Calculated properties

A15 W; PBEsol; DOS near EF (about ±0.4 eV) 0.403 states/eV per atom
VNi₂Zn [P4/mmm], point defect Oᵢ⁰, simulation box of 32 atoms; r²SCAN; DOS near EF (about ±0.4 eV) 0.721 states/eV per atom
D022 NbPd₃, point defect Al(Pd) (site 2 of 2), site fraction 1/27; HISS; DOS near EF (about ±0.4 eV) 0.392 states/eV per atom
TaNbMoAl₉ [Fmm2], point defect Hᵢ⁰, simulation box of 36 atoms; r2SCAN+SOC; DOS near EF (about ±0.4 eV) 0.298 states/eV per atom